* Ga4Sr3 (Immm, No. 71), (100) facet, film thickness 4.3 Å: r²SCAN E_surf 0.71 J/m2
* HfTi2C2N (I4mm), (110) surface, 6.6 Å film: PBEsol E_surf 1.61 J/m2
* Ge2Te3 (R-3m, No. 166), (11-20) facet, film thickness 6.1 Å: LDA (remark: doubtful: it includes the strain energy of another functional's geometry) E_surf 0.50 J/m2
* In2IrLa (Cmcm, No. 63), (001) facet, film thickness 16.3 Å: SevenNet-l3i5 (machine-learned potential) E_surf 0.72 J/m2